- 2H-AgAlO2, under biaxial strain of +2% in the (0001) plane: OFR2 E_strain 9.250 meV per atom, average in-plane stress (σ_xx + σ_yy)/2 (tensile > 0) 6.680 GPa
- GeO8SiSn2 (space group I-4m2, no. 119): DFT (PBEsol) (remark: without LO-TO splitting) top zone-centre optical mode 946 cm^-1
- MgO3Sn (space group Pm-3m, no. 221): DFT (PBEsol) lowest zone-center optical phonon frequency (negative if imaginary) -250.0 cm^-1
- AsIn5NP3 (space group Imm2, no. 44): DFT (PBEsol) heat of formation -0.08 eV atom⁻¹